| crystal | space group | system | functional | remark | result | measured |
|---|---|---|---|---|---|---|
| FeB-type TiSi | Pnma | (010) surface, 7.2 Å film | PBEsol | - | work function φ 4.0 eV | - |
| Cu6PtNi | P-6m2 | - | PET-OMat-S (machine-learned potential) | - | bulk modulus 160 GPa | - |
| Mg2CdIn2SiO8 | Cm | - | PBE | - | density 5.233 g/cm3; average nearest-neighbor distance 1.949 Å; a-axis length 17.50 Å; lattice constant b 3.330 Å; lattice constant c 5.998 Å; β (conventional cell) 96.90 degrees | - |
| ordered LiCl0.5I0.5 | R-3m | - | PET-OMat-S (machine-learned potential) | - | average volume per atom 22 Å3/atom | - |
| TaSnS4 (tantalum tin sulfide) | P2/m | - | PBE+D3(BJ) | - | bulk modulus 38 GPa | - |
| L12 Fe3Ge | - | - | PBE | - | total magnetic moment per atom 1.6 μB per atom | saturation moment per atom = 1.65 μB (cubic L1_2 (ε1), 0 K) |
| GePbSi2C3Sn | Cm | - | PBE+D3 | doubtful: it includes the strain energy of another functional's geometry | enthalpy of formation 0.6 eV atom⁻¹ | - |
| aragonite-type lead(II) carbonate(010) surface | - | slab thickness = 7.7 Å | PBEsol | - | specific surface energy 0.4 J/m² | - |